an O vacancy with added H and OH near the interface of HfO2/SiO2 on Si(001), 0.1 Å into the amorphous SiO2 from interface 1, the upper (001) face of Si against SiO2 | TASK (remark: one site in one model; shallow levels aren't counted; a lower structure may be missing) | stable charge across the gap of Si 0.00 e
Si dangling bond (backed by two O and one Si) with B in place of the Si near the interface of SiO2 on Si(001) (model 2), depth in a-SiO2 = 0.9 Å, relative to interface 1 | r²SCAN (remark: one site in one model; shallow levels aren't counted) | stable charge across the gap of Si 0.00 e
P on the Si site near the interface of Si4O5N2 on Si(001), in the silicon, 7.7 Å away from interface 1 | TASK (remark: one site in one model; shallow levels aren't counted) | stable charge across the gap of Si 1 e
interstitial O near the interfaces of the Hf0.5Zr0.5O2/SiO2/Si(001) structure, 1.9 Å into the amorphous Hf0.5Zr0.5O2 from interface 3, the second interface of SiO2 with Hf0.5Zr0.5O2, bonded to 1 Hf + 1 O + 1 Zr at charge 0, bonded to 1 Hf + 1 Zr at charge -2 | HISS (remark: one site in one model; shallow levels aren't counted; includes a wider rearrangement of the stack; the defect moves or rebonds away from this site; its depth differs with its charge) | stable charge across the gap of Si -2 e
near-interface H interstitial in Si3N4/Si(111), distance to interface 1 = 0.9 Å, in a-Si3N4, CN(N) = 1 at q = +1, CN(N) = 1 at q = -1 | HSE (remark: one site in one model; shallow levels aren't counted) | stable charge across the gap of Si 1 e
interstitial H near the interfaces of the ZrO2/SiO2/Si(001) structure, 4.9 Å into amorphous ZrO2 from interface 2, the first SiO2/ZrO2 interface, bonded to 1 O at charge +1 and to 3 Zr at charge -1 | r²SCAN (remark: one site in one model; shallow levels aren't counted) | stable charge across the gap of Si -1 e
B_Si at a Si dangling bond with two Si and one O back-bonds near the Si(001)/Al2O3 interface, interface 1 (Al2O3 on the upper Si(001) face), 0.6 Å into the Si | r²SCAN (remark: one site in one model; shallow levels aren't counted) | stable charge across the gap of Si 0.00 e
an O vacancy near the interface of Al2O3/SiO2 on Si(001), 0.0 Å into the amorphous SiO2 from interface 4, the lower (001) face of Si against SiO2, at a site bonded to 2 Si | HSE (remark: one site in one model; shallow levels aren't counted) | stable charge across the gap of Si 0.00 e
near-interfacial N_Si defect with H incorporated in HfO2-on-Si(001), interface 2 (lower Si(001) face in contact with HfO2), 8.2 Å into the Si | HISS (remark: one site in one model; shallow levels aren't counted; the passivant doesn't stay bonded at the defect) | stable charge across the gap of Si 0.00 e